1. monoclinic zirconium oxide (space group P2_1/c), Zr-site Ta adjacent to Zr-site Hf, charge 0, spin 1/2, about C1 symmetry, nucleus: Zr with 7 O at 2.05 to 2.29 Å, 3.44 Å from the atom with the most spin: DD-PBE0 on HSE06 geometries (remark: hardly checked against measurements for such a metal; the isotropic part is numerically unsure by about 3 MHz; the isotropic part lacks core polarization) ⁹¹Zr Fermi contact term A_iso -13.0 MHz
2. HfZrO4 (space group Pc), Ga on Hf's site next to W on Hf's site, polar orthorhombic phase, Hf and Zr in alternate (001) planes, charge -2, spin 3/2, about C1 symmetry, nucleus: Zr with 7 O at 2.04 to 2.25 Å, 3.43 Å from the atom with the most spin: HSE06 (remark: hardly checked against measurements for such a metal; the isotropic part is numerically unsure by about 3 MHz; the isotropic part lacks core polarization) ⁹¹Zr Fermi contact term A_iso -5.41 MHz
3. monoclinic HfO2 (space group P21/c), Lu on Hf's site next to Zr on Hf's site, charge 0, spin 1/2, about C1 symmetry, nucleus: Zr with 7 O at 2.01 to 2.27 Å, part of the defect, 3.8 Å from the atom with the most spin: DD-PBE0 on HSE06 geometries (remark: the isotropic part is numerically unsure by about 3 MHz; the isotropic part lacks core polarization) ⁹¹Zr Fermi contact term A_iso 0.38 MHz